BiPS4 (space group Ibca) (on the r2SCAN+rVV10 structure) was studied in DD-r²SCANH with spin-orbit coupling, where its theoretical band-gap energy equals 2.08 eV.